Simulation summary

crystal & system & theory & remark & segregation energy from a substitutional site in bulk Rh (negative if bound) (most stable site) [eV] \\
\hline
Ru at the Σ5 (310)[001] symmetric tilt grain boundary in fcc Rh & one solute atom per 0.91 nm² & RPBE & the same calculation in r2SCAN missed its lab check & -0.08 \\